{"formula": "O vacancy holding two H in amorphous InGaZnO4 (cooled at 270 K/ps)", "case": "per-site values, averaged", "xc": "HISS", "remark": "a learned potential made the glass; not checked against measurements", "transition level (2+/0) below E_c [eV]": -0.15, "position of the +2/0 charge-state transition below the conduction band bottom, once each charge state has taken any downhill hop [eV]": -0.05}